DFT results

Formula, System, Method, Remark, "Slab energy in excess of the bulk crystal and free HF at 0 K, divided by the total area of both surfaces [J/m^2]", Relative energy ΔE taking the bulk m-phase (P21/c) and isolated HF at 0 K as zero [meV per cation]
a free-standing (001) film of 6 cation layers cut from polar orthorhombic (Pca21) ZrO2, "polar axis c, with 1 HF taken up on each face per 27 Å² cell, faces named by its polarization as cut", r²SCAN+rVV10, "not checked against measurements; the film left that phase as it relaxed, and what it became depends on the search", 0.240, 101.3